| crystal | functional | activation energy for migration [eV] |
|---|---|---|
| B hopping along Si¹⁺-Si³⁺-O at a Si(001)/SiO2 interface, model A (entry 6: Si-Si 2.38 Å, Si-O-Si 134°) with charge +1 | HSE06 (CP2K, on a learned potential's structure, auxiliary basis: admm-tz2p) | 1.27 |